A strontium atom occupying a cesium lattice site (Sr_Cs) (site 2 of 3) in ordered Cs1.5K0.5S (P-4m2, #115) (1 in 12) was studied in r2SCAN, where its substitutional energy equals 0.3 eV.

Within HSE06, an oxygen atom occupying a sulfur lattice site (O_S) in Ag2CdSnS2Se2 (Fmm2, #42) (1 in 8) (remark: doubtful: it includes the strain energy of another functional's geometry) is found to have a substitutional energy of -0.4 eV.

A calcium atom occupying a magnesium lattice site (Ca_Mg) in Mg2NiCu3 (R-3m, #166) (1 in 8) was studied in BLYP (remark: doubtful: it includes the strain energy of another functional's geometry), where its substitutional energy equals -0.1 eV.

W substituting for Ti in TiMnCu4Ga2 (P4/mmm) (1 in 4) was studied in r2SCAN, where its substitutional energy equals 2.3 eV.

Within PBEsol, a zinc atom occupying an indium lattice site (Zn_In) (site 2 of 2) in ordered Sc4.5In1.5N (P-3m1, #164) (1 in 6) is found to have a substitutional energy of 0.8 eV.

Within N12, O substituting for N (next to 3 Mo and 3 W) in WMo2CrN4 (P-6m2) (1 in 16) is found to have a substitutional energy of -0.4 eV.

Within PET-OMAD-S (machine-learned potential), a lead atom occupying an antimony lattice site (Pb_Sb) (site 1 of 3) in Ba2AgZn3Sb4 (C222, #21) (1 in 12) (remark: doubtful) is found to have a substitutional energy of 0.3 eV.

Ti substituting for In in a sheet of InSbSe3 (1 in 4) was studied in TPSS (remark: doubtful: it includes the strain energy of another functional's geometry), where its substitutional energy equals -1.2 eV.

Within vdW-DF-cx, Se substituting for Te in Sr2TeH2 (I4/mmm) (1 in 9) (remark: doubtful: it includes the strain energy of another functional's geometry) is found to have a substitutional energy of -0.4 eV.

A hafnium atom occupying an yttrium lattice site (Hf_Y) (site 1 of 2) in YPtAs (P63/mmc, #194) (1 in 12) was studied in r²SCAN+SOC (remark: doubtful: it includes the strain energy of another functional's geometry), where its substitutional energy equals 2.0 eV.

A ruthenium atom occupying a tantalum lattice site (Ru_Ta) (7-fold site) in Ta3B4 (Immm, #71) (1 in 15) was studied in SCAN+rVV10 (remark: doubtful: it includes the strain energy of another functional's geometry), where its substitutional energy equals 1.5 eV.

Within PBEsol, a tellurium atom occupying a selenium lattice site (Te_Se) in Ga2SSe2 (Imm2, #44) (1 in 18) is found to have a substitutional energy of 0.6 eV.

Within r2SCAN, a gold atom occupying a nickel lattice site (Au_Ni) in IrNi (R-3m, #166) (1 in 16) is found to have a substitutional energy of 1.0 eV.

A gold atom occupying a magnesium lattice site (Au_Mg) in SrMg2H6 (P-31m, #162) (1 in 6) was studied in AM05 (remark: doubtful: it includes the strain energy of another functional's geometry), where its substitutional energy equals 2.0 eV.

An iron atom occupying a cobalt lattice site (Fe_Co) in CoAuSn2 (P-3m1, #164) (1 in 9) was studied in r²SCAN+rVV10 (remark: doubtful: it includes the strain energy of another functional's geometry), where its substitutional energy equals 0.3 eV.

Ge substituting for Sn in Pb4SnSeTe4 (R-3m) (1 in 4) was studied in PBEsol, where its substitutional energy equals 0.5 eV.

Within PET-OMat-S (machine-learned potential), a platinum atom occupying a silver lattice site (Pt_Ag) (site 3 of 4) in ordered AgTe0.5S0.5 (P1, #1) (1 in 16) is found to have a substitutional energy of -0.1 eV.

A germanium atom occupying an antimony lattice site (Ge_Sb) in NaBeSb (P63/mmc, #194) (1 in 8) was studied in HSE06 (remark: doubtful: it includes the strain energy of another functional's geometry), where its substitutional energy equals 1.7 eV.

A palladium atom occupying a copper lattice site (Pd_Cu) in SrCuTaS4 (P21/m, #11) (1 in 4) was studied in BLYP (remark: doubtful: it includes the strain energy of another functional's geometry), where its substitutional energy equals 0.5 eV.

An arsenic atom occupying a selenium lattice site (As_Se) (site 2 of 4) in PbCd5Se6 (R3, #146) (1 in 24) was studied in r²SCAN+rVV10+SOC (remark: doubtful: it includes the strain energy of another functional's geometry), where its substitutional energy equals 1.8 eV.

A bromine atom occupying a sulfur lattice site (Br_S) in Cu2ZnSiS2Te2 (C2, #5) (1 in 8) was studied in r2SCAN, where its substitutional energy equals 1.5 eV.

A manganese atom occupying a chromium lattice site (Mn_Cr) in Ta3W4Cr (P4/mmm, #123) (1 in 4) was studied in MACE-MPA-0 (machine-learned potential), where its substitutional energy equals -0.1 eV.

A selenium atom occupying a sulfur lattice site (Se_S) (site 1 of 4) in ordered In0.75Ga0.25S (P2/m, #10) (1 in 16) was studied in PBEsol (remark: doubtful: it relaxed to a cell whose proportions differ from the given one's by over 8%), where its substitutional energy equals 0.2 eV.

Within r2SCAN, a nickel atom occupying an aluminum lattice site (Ni_Al) in YPd2Al (P63/mmc, #194) (1 in 8) (remark: doubtful) is found to have a substitutional energy of 1.6 eV.